Calculated properties

crystal & system & theory & remark & core-level Si 2p3/2 binding-energy shift (relative to Si bonded to 2 H in gaseous SiH2, after adding the adsorbate-free surface's work function) [eV] & initial-state part of the Si 2p3/2 shift (relative to Si bonded to 2 H in gaseous SiH2, after adding the adsorbate-free surface's work function) [eV] & final-state (screening) part of the Si 2p3/2 shift (relative to Si bonded to 2 H in gaseous SiH2, after adding the adsorbate-free surface's work function) [eV] \\
\hline
Ru(0001), with a full layer of H in fcc hollows & Si atom (bonded to 3 H, and to 3 Ru of the surface) of intact adsorbed SiH2, coverage 0.99 per nm² & r²SCAN ΔSCF on r²SCAN+rVV10 geometries & not checked against measurements; a bond of the surface opens & -3.71 & 0.24 & -3.95 \\